Task: estimate the r2SCAN+rVV10 result for monoclinic Rb2MnNp2S6 [C2/m, #12].
Answer: electron effective mass m* 28.00 mₑ

Q: What does DFT (r2SCAN) give for tetragonal Ca2Ag4InSn3 [P-4m2, #115] (remark: metallic, and in good metals electrons carry most of the heat)?
A: The bulk modulus divided by modulus of rigidity is 3.85, the vl is 3.40 km/s, the transverse sound velocity is 1.49 km/s, the average speed of sound is 1.69 km/s, the θ_Debye is 174 K and the glass limit of κ_lat is 0.43 W/(m·K).

Task: estimate the DFT (r2SCAN) result for cubic Nd4MgIr [F-43m, #216].
Answer: Nd 5d orbital occupancy per atom 2.3, DOS-weighted average of E − EF over occupied Nd 5d states -1.42 eV, Ir 5d orbital occupancy per atom 8.1 and DOS-weighted average of E − EF over occupied Ir 5d states -2.63 eV

Task: estimate the DFT (r2SCAN) result for orthorhombic MgPdGa [Pnma, #62].
Answer: nearest-neighbour Pd–Ga distance 2.52 Å and nearest-neighbour Mg–Pd distance 2.74 Å